Computed values

- amorphous SiO2 surface bearing 4.1 OH groups per nm², reaction O-H* + WF6 → O-WF5* + HF at a full inhibitor layer of bis(dimethylamino)dimethylsilane (bound by SiMe2(NMe2)2 + H* → SiC4H12N* + C2H7N; 2.1 per nm²), cell footprint 1.45 nm², gas pressure set to 10 Pa: transition-state theory on rev-vdW-DF2//r2SCAN+rVV10 (remark: not checked against measurements; one patch of a glass that a learned potential made; the slab has a lower form; with estimated vibrations) kB T² d ln k/dT for the reaction from the adsorbed state at 400 °C 1.30 eV, log k (base 10, k in s⁻¹) for the surface reaction from the adsorbed state at 400 °C 0.8, log10 of the rate constant of the reverse reaction in s⁻¹ at 400 °C 7.4, log10 of the reaction probability at 400 °C -13.1